DFT results

Task: estimate the transition-state theory on optB88-vdW//r²SCAN+rVV10 (no better than guessing on published processes) result for the initial uptake of MoOCl4 with no inhibitor on a-WO3 (4.1 OH/nm², model of W native oxide) vs. a-SiO2 (4.1 OH/nm²) (precursor pressure of 10 Pa) (remark: r2SCAN+rVV10 missed its lab check on sticking probabilities; first steps on ideal surfaces, not a film's selectivity; one patch of a glass that a learned potential made; the slab has a lower form; this approach missed its lab check on selectivity; uptake on oxidised W may be too low).
Answer: log₁₀(r(oxidised W)/r(SiO2)), T = 250 °C -1.0, log₁₀(r(oxidised W)/r(SiO2)), T = 400 °C -0.6 and log₁₀(r(oxidised W)/r(SiO2)), T = 550 °C -0.3